Simulation summary

PBE gives MoTaW(110) surface [Fmm2, orthorhombic] (3.9-Å-thick slab) a surface energy per unit area of 3.1 J/m2.